According to PBEsol on HSE06 geometries, an N vacancy (charge +3; 6.1 Å into the Al0.25Ga0.75N from the interface at the Ga face (0001) of GaN; nearest its centre are Al at 2.4 Å, Ga at 2.4 Å and Ga at 2.4 Å) in a stack of commensurately strained Al0.25Ga0.75N on (0001) GaN (remark: atoms' shifts narrowly missed their lab check; one small model of the interface; the alloy is an ordered stand-in) has an initial-state N 1s binding-energy shift caused by the defect (mean over 3 atoms 3.2 Å from the defect's centre, the 3rd highest in value of 3 sorts there) of 1.18 eV, an initial-state N 1s binding-energy shift caused by the defect (mean over 2 atoms 3.2 Å from the defect's centre, the 2nd highest in value of 3 sorts there) of 1.31 eV, an initial-state N 1s binding-energy shift caused by the defect (mean over 2 atoms 3.2 Å from the defect's centre, the highest in value of 3 sorts there) of 1.40 eV and an initial-state N 1s binding-energy shift caused by the defect (mean over 2 atoms 3.3 Å from the defect's centre) of 1.31 eV.